Simulation summary

extra F atom at the dangling bond of a C atom bound to three Si atoms near the interface in model 3 of SiO2 on the (0001) and (000-1) faces of 4H-SiC, 0.9 Å inside 4H-SiC from interface 2, SiO2/4H-SiC on the (000-1) C face / r2SCAN (remark: one site in one model; the site was built around H, so may be tight; a lower structure may be missing; a nearby site is lower; a lower state of another sort isn't counted; includes a wider rearrangement of the stack; not checked against measurements) / binding energy (positive if bound) relative to interstitial F 7.1 Å into the 4H-SiC (Fermi level at the CBM of 4H-SiC): 1.74 eV